DFT results

* GeSSe, nanosheet, biaxial strain ε$_{∥}$ = +2%: HSE06+D3(BJ) calculated smallest direct gap 1.450 eV
* FeNiO$_{2}$ [C2/m]: GGA-PBE (remark: doubtful: it includes the strain energy of another functional's geometry) formation energy per atom -0.70 eV/atom
* Pb$_{2}$ZrTiO$_{6}$ [Pmm2], +1% equibiaxial strain in (001), other strain components zero: LDA+U (remark: doubtful) hole effective mass (harmonic mean over directions) 0.566 m0
* SnGe3 [P3m1]: GFN1-xTB (tight binding) min. optical phonon freq. at Γ (imag. as negative) 28.70 cm-1
* GeSiO4 [Cmmm], +2% uniaxial strain along [100]: WC calculated smallest direct gap 3.022 eV
* TaTiN$_{2}$ [P$\bar{6}$]: SevenNet-0 (machine-learned potential) formation energy per atom -1.22 eV/atom
* Mg$_{3}$Bi [Pm$\bar{3}$m]: GGA-PBEsol formation energy per atom -0.14 eV/atom
* BaSrTi$_{2}$O$_{6}$ [I4mm], +4.5% strain along [100], no Poisson relaxation: GLLB-SC electron band mass 0.83 m0
* Sn3SSeTe [P3m1]: LDA min. optical phonon freq. at Γ (imag. as negative) 51.46 cm-1
* fcc Fe: GGA-PBE (remark: not the ground state) compression modulus 215 GPa [experimental value: bulk modulus 127 GPa (fcc, zero-pressure term of linear pressure fit, synchrotron X-ray diffraction)]
* GaSc$_{4}$Al$_{2}$N$_{7}$ [I4mm], biaxially strained by +0.75% in the (110) plane: PET-MAD-S 1.6+D3(BJ) (machine-learned potential) cell volume per atom 10.2 Å³ per atom
* Ga$_{2}$Al$_{4}$As$_{3}$Sb$_{3}$ [Cm], +2.25% shear, axes [100] and [010]: BLYP ΔE vs. the undeformed cell 1.722 meV atom⁻¹, τ 0.875 GPa
* K4SnO4 [P-1], -0.5% biaxial strain in the (001) plane: HSE06@PBE calculated band gap 4.09 eV
* InScAl$_{2}$O$_{6}$ [P2$_{1}$/c], +1% equibiaxial strain in (001), other strain components zero: PET-MAD-S 1.6 (machine-learned potential) min. optical phonon freq. at Γ (imag. as negative) -74.90 cm-1
* RbAgGeF$_{6}$ [P3m1], under uniaxial strain of -0.8% in the [0001] direction: HSE06@PBE calculated smallest direct gap 5.084 eV
* NbAgSi2 [P4/nmm]: GGA-PBE N(E) within ~0.2 eV of E$_{F}$ 0.214 states/eV per atom